We ran revTPSS on TaAs in P-6m2 and found that its ΔEf is -0.62 eV/atom.